DFT results

delafossite AgInO₂, sheared by +2.4% between the [11-20] and [0001] axes; DFT-r2SCAN (remark: doubtful); hole mass (harmonic mean over directions) 1.230 m_e
Rb2MgBr2Cl2 (I4/mmm); DFT (LDA); hole mass (harmonic mean over directions) 1.624 m_e
C₁₈H₁₄O₂Te₂ (P-1); rVV10; hole mass (harmonic mean over directions) 0.767 m_e
KBaHgBi (F-43m); DFT-r2SCAN; hole mass (harmonic mean over directions) 0.413 m_e
Rb₃Na₃Cd₆AsP₅ (P31m); DFT-PBEsol (remark: doubtful: the gap is so narrow that the bands may be inverted); hole mass (harmonic mean over directions) 0.069 m_e
vacancy-ordered double perovskite Cs₂PtI₆, ε_biax = +1.5% in the (111) plane; mBJ (remark: doubtful); hole mass (harmonic mean over directions) 1.214 m_e
AlGaTe₂ (Cm), ε_biax = +1.5% in the (001) plane; TM; hole mass (harmonic mean over directions) 0.312 m_e
Lu₅N₃O₃ (Pmm2); DFT-PBEsol (remark: doubtful); hole mass (harmonic mean over directions) 1.430 m_e
Ag₃VSSe₃ (R3m); TASK; hole mass (harmonic mean over directions) 0.731 m_e
PbGe2Br6 (C2/m); rev-vdW-DF2 (remark: doubtful); hole mass (harmonic mean over directions) 1.082 m_e
H₂Ca₂O₃ (P-3m1), under uniaxial strain of -0.8% in the [11-20] direction; GLLB-SC (remark: doubtful); hole mass (harmonic mean over directions) 2.138 m_e
LiLa₂RuO₆ (P2₁/c), +2% strain along [100], no Poisson relaxation; DFT-PBEsol (remark: doubtful: the gap is so narrow that the bands may be inverted); hole mass (harmonic mean over directions) 2.206 m_e
MgCu₂SiSSe₃ (Cm), ε_biax = +0.8% in the (001) plane; WC; hole mass (harmonic mean over directions) 0.447 m_e
RbPH (P1); DFT-PBEsol (remark: doubtful); hole mass (harmonic mean over directions) 2.355 m_e
Cs₂GeClBr₃ (Immm), -3% biaxial strain parallel to (001), zero out-of-plane strain; SCAN+rVV10; hole mass (harmonic mean over directions) 0.118 m_e; energy relative to the unstrained cell 13.17 meV/atom; mean in-plane stress, positive in tension -2.030 GPa
HP1-SiS₂, under uniaxial strain of -2.4% in the [001] direction; rev-vdW-DF2; hole mass (harmonic mean over directions) 1.270 m_e; energy relative to the unstrained cell 2.144 meV/atom; uniaxial stress, positive in tension -1.203 GPa